Simulation summary

When an O vacancy with added 2 F near the interface of Al-doped HfO2/SiO2 on Si(001) (0.5 Å into the amorphous SiO2 from interface 2, the first interface of SiO2 with HfO2) is calculated with DFT-HSE06 (remark: one site in one model; shallow levels aren't counted), the single stable charge state over the full range of E_F in the Si gap is 0.00 e. We ran DFT-HSE06 on Al on Si's site with added H near the interface of SiO2 on Si(001) (3.6 Å into the Si from interface 1) (remark: one site in one model; shallow levels aren't counted) and found that its single stable charge state over the full range of E_F in the Si gap is 0.00 e.